Simulation summary

r2SCAN meta-GGA predicts that VTi3Si4 (space group Pmmm) (+1% biaxial strain in the (001) plane, other dimensions held) has a density of states within about 0.2 eV of the Fermi level of 0.600 states/eV per atom, an energy relative to the unstrained cell of 2.554 meV/atom and a mean in-plane stress, positive in tension of 2.821 GPa. r2SCAN meta-GGA predicts that ordered NiSi0.25Ge0.75 (space group Pm, no. 6) (in the Pt4SiGe3 lattice) has a density of states within about 0.2 eV of the Fermi level of 0.355 states/eV per atom.